Crystal & Symmetry & Case & Functional & Remark & Work function [eV] \\
\hline
PdNi & - & (11-20)-oriented slab, thickness ≈ 8 Å, Pt substituted for the outermost Pd & HSE03 & - & 4.71 \\
V2IrTe6 & C2/m, no. 12 & (110) facet, 7.7 Å thick film & HSEsol & - & 5.33 \\
Co3Zn & P-6m2, no. 187 & (11-20) facet, 6.3 Å thick film & DFT-r2SCAN & - & 4.31 \\
La5NiTe2 & Pbam & (010) surface, 6.3 Å film & DFT-r2SCAN & - & 2.81 \\
Hf3Si & Pm-3m, no. 221 & (111) facet, 7.3 Å thick film & DFT-r2SCAN & - & 4.08 \\
L12 TiAl3 & Pm-3m, no. 221 & (111) facet, 6.8 Å thick film & rev-vdW-DF2 & - & 4.60 \\
SrMgSn & Pnma & (100) surface, 12.1 Å film & SCAN+rVV10 & doubtful & 4.22 \\
Ni3In2 & P63/mmc, no. 194 & (10-10) facet, 9.0 Å thick film & DFT-PBEsol & - & 4.33 \\